{"formula": "Cl6 Li2 Te1 (0001) surface", "sg": "P3̄1m", "xc": "r2SCAN+rVV10", "specific surface energy [J m⁻²]": 0.10}
{"formula": "niobium oxide (Nb₃₆O₃₇)", "sg": "Cmmm", "case": "(201)-oriented surface", "xc": "r²SCAN", "specific surface energy [J m⁻²]": 2.08}
{"formula": "Ag8PbMg16ZnGa6S32", "sg": "P-42m", "case": "(221) surface", "xc": "r²SCAN", "remark": "may be polar", "specific surface energy [J m⁻²]": 0.72}
{"formula": "strontium bismuth telluride (Sr₄Bi₂Te)", "sg": "I4̄2d", "case": "(100)-oriented surface", "xc": "r2SCAN+rVV10", "remark": "may be polar", "specific surface energy [J m⁻²]": 0.82}
{"formula": "Al16 Li16 S2 Se37 Zn8 (11̄1) surface", "sg": "P1", "xc": "r2SCAN+rVV10", "specific surface energy [J m⁻²]": 0.70}
{"formula": "Ta6NiRh", "sg": "Pm-3", "case": "(110) surface, no spin", "xc": "r²SCAN", "specific surface energy [J m⁻²]": 2.99}
{"formula": "Sm-Sc-Pt compound Sm₃Sc₂Pt₃", "sg": "P6₃/mcm", "case": "(101̄0)-oriented surface", "xc": "r²SCAN", "specific surface energy [J m⁻²]": 1.08}
{"formula": "niobium ruthenium platinum boride (Nb₃RuPtB₄)", "sg": "Pmmn", "case": "(107)-oriented surface", "xc": "GGA-PBEsol", "specific surface energy [J m⁻²]": 2.68}
{"formula": "Ba-Pd-Sn compound Ba₂PdSn", "sg": "P2₁/m", "case": "(001)-oriented surface", "xc": "r²SCAN", "specific surface energy [J m⁻²]": 0.38}
{"formula": "barium tin sulfide (Ba₃SnS₅)", "sg": "I4/mcm", "case": "(100)-oriented surface", "xc": "r²SCAN", "specific surface energy [J m⁻²]": 0.47}
{"formula": "lutetium nickel silicide (Lu₂NiSi₆)", "sg": "C2/m", "case": "(111)-oriented surface, no spin", "xc": "r²SCAN", "specific surface energy [J m⁻²]": 1.55}
{"formula": "AgCdVO4", "sg": "Pnma", "case": "(101) surface", "xc": "r²SCAN", "specific surface energy [J m⁻²]": 0.69}
{"formula": "zirconium nickel lead nitride (Zr₃₆Ni₁₁PbN₁₂)", "sg": "Pmm2", "case": "(010)-oriented surface, no spin", "xc": "r²SCAN", "specific surface energy [J m⁻²]": 2.04}
{"formula": "Ga4Ti7O16", "sg": "R-3m", "case": "(10-17) surface", "xc": "r²SCAN", "specific surface energy [J m⁻²]": 0.69}
{"formula": "Sb18IF53", "sg": "P1", "case": "(111) surface", "xc": "r2SCAN+rVV10", "specific surface energy [J m⁻²]": 0.30}
{"formula": "kotoite-type Cd₃(BO₃)₂ (101) surface", "xc": "r²SCAN", "specific surface energy [J m⁻²]": 0.65}